{"compound": "ordered Ta0.5Nb0.5Co2", "space_group": "P-3m1, trigonal", "system": "+2% biaxial strain in the (0001) plane", "method": "PW91", "density of states N(E) averaged over approximately E_F ± 0.4 eV [states/eV per atom]": 1.480, "electron spin polarization in an energy window around E_F [%]": -10.42, "maximum spin magnetic moment on a single atom [Bohr magnetons]": 1.065}
{"compound": "ordered Sn0.3Ge0.4Si0.3", "space_group": "R3m, rhombohedral", "system": "+3.6% shear strain between [1-100] and [0001]", "method": "DFT-PBEsol", "nearest-neighbor distance averaged over all atoms [Å]": 2.497, "d_min(Si–first shell) [Å]": 2.383, "longest center-to-vertex distance in the Si coordination polyhedron [Å]": 2.595}
{"compound": "FeAlO3 (iron aluminum oxide)", "space_group": "R-3, rhombohedral", "method": "DFT-PBE", "remark": "doubtful", "calculated direct band gap [eV]": 1.103}
{"compound": "TaSiC2", "space_group": "P63mc, hexagonal", "system": "+1.5% uniaxial strain along [1-100]", "method": "TPSS", "density of states N(E) averaged over approximately E_F ± 0.2 eV [states/eV per atom]": 0.350}
{"compound": "MnFeAs (manganese iron arsenide)", "space_group": "P-62m, hexagonal", "system": "at 6 GPa", "method": "DFT-PBE", "total magnetic moment per atom [Bohr magnetons per atom]": 1.39}
{"compound": "HgMg2Se2S", "space_group": "Cmc21, orthorhombic", "method": "DFT (r2SCAN)", "reciprocal of the direction-averaged inverse hole effective mass [m₀]": 0.512}
{"compound": "TiSe2O6", "space_group": "P21/c, monoclinic", "system": "+1.6% biaxial strain in the (001) plane, other dimensions held", "method": "PBE0", "calculated direct band gap [eV]": 4.621}
{"compound": "ordered In0.5Ga0.5P0.5As0.5", "space_group": "Cm, monoclinic", "system": "-2.25% biaxial strain in the (001) plane, other dimensions held", "method": "DFT-PBE", "nearest-neighbor distance averaged over all atoms [Å]": 2.434, "d_min(As–first shell) [Å]": 2.431, "longest center-to-vertex distance in the As coordination polyhedron [Å]": 2.610}
{"compound": "W4STe7", "space_group": "P3m1", "method": "rev-vdW-DF2", "volume [Å^3/atom]": 24.4}
{"compound": "HfGe2SiO8", "space_group": "C2/m, monoclinic", "method": "MACE-MPA-0 (machine-learned potential)", "E_form [eV/atom]": -2.45}
{"compound": "Ag", "space_group": "C2/m, monoclinic", "system": "+1.2% biaxial strain in the (001) plane", "method": "EAM (force field)", "strain energy E_s [meV atom⁻¹]": 1.089, "mean biaxial stress (tension positive) [GPa]": 0.819}
{"compound": "Mg2PdZn", "space_group": "P4/mmm", "system": "+0.5% uniaxial strain along [001]", "method": "DFT-PBEsol", "remark": "doubtful", "mean Fermi speed [10⁵ m/s]": 9.539}